Compound  Space group  Method  Shear modulus (VRH average) [GPa]  Young's modulus E in the Hill approximation [GPa]  C11 [GPa]  C12 [GPa]  C13 [GPa]  C33 [GPa]
tetragonal NaBeP  P4/nmm  PET-OMAD-S (machine-learned potential)  36.58  88.85  126.8  28.12  25.88  71.02
tetragonal ZrPd5Ga  P4/mmm  SevenNet-0 (machine-learned potential)  38.57  106.7  190.6  136.8  131.6  188.9
trigonal ordered Cd0.75Zn0.25S0.5Te0.5  P3m1  Stillinger-Weber (force field)  27.50  70.47  88.00  34.52  34.54  100.5
trigonal Sr3Au2Mg2P4  P-3m1  PET-OMAD-S (machine-learned potential)  39.66  97.92  129.4  42.55  32.99  88.82